First-principles data

Al2AsSb (P3m1), +2% uniaxial strain along [1-100], other dimensions held
functional: DFT-LDA
mean electron effective mass: 0.19 electron masses

TlI, sheet, +2% biaxial strain in its plane
functional: HSE06@PBE
electron affinity: 2.52 eV